SrRhPdSnSb in #129 | r²SCAN | Sb 5p partial density of states at the Fermi level per eV per Sb atom 0.73